{"formula": "LaPd3P", "sg": "Aea2, no. 41", "xc": "DFT-r2SCAN", "P 3p orbital occupancy per atom": 3.7, "EF-referenced center of mass of the occupied P 3p partial DOS [eV]": -4.46}
{"formula": "Y2Rh5Ga4", "sg": "Fmmm, no. 69", "xc": "DFT-r2SCAN", "Ga 4p orbital occupancy per atom": 2.1, "EF-referenced center of mass of the occupied Ga 4p partial DOS [eV]": -3.13}
{"formula": "SrCaLaSbO6", "sg": "Pc, no. 7", "xc": "DFT-r2SCAN", "Sb 5p orbital occupancy per atom": 1.0, "antimony 5p band centre (filled states only, valence band top at zero) [eV]": -3.78, "O 2p orbital occupancy per atom": 5.1, "oxygen 2p band centre (filled states only, valence band top at zero) [eV]": -1.49}
{"formula": "La2MgWO6", "sg": "P-1, no. 2", "xc": "r2SCAN+U", "O 2p orbital occupancy per atom": 5.0, "oxygen 2p band centre (filled states only, valence band top at zero) [eV]": -4.17}
{"formula": "K2PdSe2", "sg": "Immm, no. 71", "xc": "r2SCAN+rVV10", "K 3p orbital occupancy per atom": 6.0, "potassium 3p band centre (filled states only, valence band top at zero) [eV]": -13.81, "Pd 4d orbital occupancy per atom": 9.0, "palladium 4d band centre (filled states only, valence band top at zero) [eV]": -2.25, "Se 4p orbital occupancy per atom": 4.9, "selenium 4p band centre (filled states only, valence band top at zero) [eV]": -2.09}
{"formula": "LaNiAuAl5", "sg": "Imm2, no. 44", "xc": "DFT-r2SCAN", "Au 5d orbital occupancy per atom": 9.5, "EF-referenced center of mass of the occupied Au 5d partial DOS [eV]": -6.49, "Al 3p orbital occupancy per atom": 2.2, "EF-referenced center of mass of the occupied Al 3p partial DOS [eV]": -3.75}
{"formula": "Rb4Np3PuO12", "sg": "C2/m, no. 12", "xc": "r2SCAN+U", "Pu 6d orbital occupancy per atom": 1.4, "plutonium 6d band centre (filled states only, valence band top at zero) [eV]": -3.54, "Pu 5f orbital occupancy per atom": 4.8, "plutonium 5f band centre (filled states only, valence band top at zero) [eV]": -1.55, "O 2p orbital occupancy per atom": 4.7, "oxygen 2p band centre (filled states only, valence band top at zero) [eV]": -2.71}
{"formula": "C7H8CuIN2O2", "sg": "P-1, no. 2", "xc": "r2SCAN+rVV10", "C 2p orbital occupancy per atom": 2.4, "carbon 2p band centre (filled states only, valence band top at zero) [eV]": -6.43, "O 2p orbital occupancy per atom": 4.3, "oxygen 2p band centre (filled states only, valence band top at zero) [eV]": -5.61, "I 5p orbital occupancy per atom": 5.5, "iodine 5p band centre (filled states only, valence band top at zero) [eV]": -2.75}